Calculated properties

| formula | system | theory | remark | result |
|---|---|---|---|---|
| single gas-phase pair of neutral Ru and Pt atoms | lowest-lying state found, measured from the free-atom dissociation limit | scalar-relativistic LDA | not checked against measurements | pair potential V(r) at r = 0.9 Å 408.9 eV; pair potential V(r) at r = 1 Å 244.7 eV |
| single gas-phase pair of neutral S and Au atoms | lowest-lying state found, measured from the free-atom dissociation limit | scalar-relativistic r2SCAN | not checked against measurements | pair potential V(r) at r = 1.3 Å 31.08 eV; pair potential V(r) at r = 1.4 Å 18.31 eV; pair potential V(r) at r = 1.5 Å 9.999 eV; pair potential V(r) at r = 1.6 Å 4.636 eV; pair potential V(r) at r = 1.8 Å -0.837 eV; pair potential V(r) at r = 2 Å -2.664 eV |
| an isolated pair of neutral He and Ir atoms | lowest electronic state found, relative to the separate atoms | scalar-relativistic r2SCAN | not checked against measurements | pair potential V(r) at r = 0.35 Å 694.8 eV; pair potential V(r) at r = 0.4 Å 489.6 eV; pair potential V(r) at r = 0.45 Å 351.1 eV; pair potential V(r) at r = 0.5 Å 255.6 eV |
| single gas-phase pair of neutral Al and Sb atoms | lowest-lying state found, measured from the free-atom dissociation limit | scalar-relativistic LDA | not checked against measurements; the basis may hold a barely bound electron too tightly | pair potential V(r) at r = 0.4 Å 2339.2 eV |
| single gas-phase pair of neutral B and Al atoms | lowest-lying state found, measured from the free-atom dissociation limit | scalar-relativistic MP2 | not checked against measurements | pair potential V(r) at r = 1.3 Å 7.307 eV; pair potential V(r) at r = 1.4 Å 3.994 eV; pair potential V(r) at r = 1.5 Å 1.713 eV; pair potential V(r) at r = 1.6 Å 0.212 eV; pair potential V(r) at r = 1.8 Å -1.260 eV |
| single gas-phase pair of neutral K and Co atoms | lowest-lying state found, measured from the free-atom dissociation limit | scalar-relativistic PBE0 | not checked against measurements | pair potential V(r) at r = 0.5 Å 980.8 eV; pair potential V(r) at r = 0.6 Å 529.8 eV; pair potential V(r) at r = 0.7 Å 287.4 eV; pair potential V(r) at r = 0.8 Å 164.6 eV; pair potential V(r) at r = 0.9 Å 99.28 eV; pair potential V(r) at r = 1 Å 62.16 eV |
| single gas-phase pair of neutral Rb and Tl atoms | lowest-lying state found, measured from the free-atom dissociation limit | scalar-relativistic MP2 | not checked against measurements | pair potential V(r) at r = 0.45 Å 4963.6 eV; pair potential V(r) at r = 0.5 Å 3533.5 eV; pair potential V(r) at r = 0.6 Å 1922.1 eV; pair potential V(r) at r = 0.7 Å 1130.6 eV; pair potential V(r) at r = 0.8 Å 689.0 eV; pair potential V(r) at r = 0.9 Å 426.4 eV |
| an isolated pair of neutral O and Au atoms | lowest electronic state found, relative to the separate atoms | scalar-relativistic r2SCAN | not checked against measurements | pair potential V(r) at r = 0.2 Å 9867.1 eV; pair potential V(r) at r = 0.25 Å 6104.3 eV; pair potential V(r) at r = 0.3 Å 3949.8 eV; pair potential V(r) at r = 0.35 Å 2643.9 eV; pair potential V(r) at r = 0.4 Å 1838.8 eV; pair potential V(r) at r = 0.45 Å 1318.6 eV |
| an isolated pair of neutral Ni and Cu atoms | lowest electronic state found, relative to the separate atoms | scalar-relativistic LDA | not checked against measurements | pair potential V(r) at r = 1.2 Å 27.41 eV; pair potential V(r) at r = 1.3 Å 15.41 eV; pair potential V(r) at r = 1.4 Å 8.043 eV; pair potential V(r) at r = 1.5 Å 3.515 eV; pair potential V(r) at r = 1.6 Å 0.732 eV; pair potential V(r) at r = 1.8 Å -1.953 eV |
| single gas-phase pair of neutral Ge and Mo atoms | lowest-lying state found, measured from the free-atom dissociation limit | scalar-relativistic LDA | not checked against measurements | pair potential V(r) at r = 2.2 Å -2.920 eV |
| single gas-phase pair of neutral Pd and Cs atoms | lowest-lying state found, measured from the free-atom dissociation limit | scalar-relativistic Hartree-Fock | not checked against measurements | pair potential V(r) at r = 1.4 Å 47.47 eV; pair potential V(r) at r = 1.5 Å 30.65 eV; pair potential V(r) at r = 1.6 Å 19.73 eV; pair potential V(r) at r = 1.8 Å 7.952 eV; pair potential V(r) at r = 2 Å 3.069 eV; pair potential V(r) at r = 2.2 Å 1.144 eV |
| an isolated pair of neutral Cu and As atoms | lowest electronic state found, relative to the separate atoms | scalar-relativistic Hartree-Fock | not checked against measurements | pair potential V(r) at r = 2 Å 0.508 eV |